Calculated properties

With HSEsol, we obtain for the (1 1 0) surface of V4MoPt5 (space group P4/mmm) (7.6 Å slab) (remark: doubtful: it includes the strain energy of another functional's geometry) a surface energy of 3.14 J/m².

Calculations on Zn_Ga in GaAl2Sb3 (space group P2) (1 out of 4) with r2SCAN yield a lattice constant a of 6.160 Å, a lattice constant b of 6.143 Å, a lattice constant c of 9.745 Å, a mean distance from the doped site to its 4 nearest neighbours of 2.629 Å and a change in volume per atom of -0.369 %.

With r2SCAN+D3(BJ), we obtain for Bi_Ta in Ta2Pt3S2Se8 (space group P-1) (1 out of 4) a lattice constant a of 3.702 Å, a lattice constant b of 8.254 Å, a lattice constant c of 11.59 Å, a mean distance from the doped site to its 6 nearest neighbours of 2.824 Å and a change in volume per atom of 5.188 %.

Calculations on an atomically thin sheet of SnGeSSe3 (space group Cm) (2-layer slab) with rVV10 (remark: doubtful) yield an ionization potential of 5.83 eV.

With r2SCAN, we obtain for Pt_Nb in hexagonal niobium diboride (1 out of 8) (remark: doubtful: it includes the strain energy of another functional's geometry) a substitution energy of 4.00 eV.

Calculations on the (1 1 0) surface of IrCoGa2 (space group P4/mmm) (4.2 Å slab) with r2SCAN yield a surface energy of 1.48 J/m².

With LDA, we obtain for neutral V_Mg (site 2 of 2) in ordered Mg0.5Zn0.5O (space group P-421m) (supercell size: 32 atoms, reference: pure elements) (remark: doubtful: it includes the strain energy of another functional's geometry) a defect formation energy of 8.27 eV.

Calculations on ScAlGeSe (space group I-4m2) with optB88-vdW yield a density of states within about 0.4 eV of the Fermi level of 0.383 states/eV per atom and an energy of mixing from Sc2GeSe and Al2GeSe in the P4/mmm structure of 84.80 meV/atom.

With evGW0@PBEsol, we obtain for a neutral Au-on-Cs antisite in CsAuTe (space group Pmma) (24-atom cell) a calculated widest gap near the Fermi level of 2.381 eV and a calculated gap between filled and empty levels of 2.381 eV.

Calculations on HfNbTa2C4 (space group P-1) with r2SCAN yield a volume of 11.4 Å³ per atom.

With r2SCAN+SOC, we obtain for NbW5Mo2 (space group I4/mmm) a density of states within about 0.4 eV of the Fermi level of 0.406 states/eV per atom.

With HSE12, we obtain for the (1 1 0) surface of AgBi3O4Br2 (space group Amm2) (5.9 Å slab) (remark: doubtful: it includes the strain energy of another functional's geometry) a surface energy of 0.50 J/m².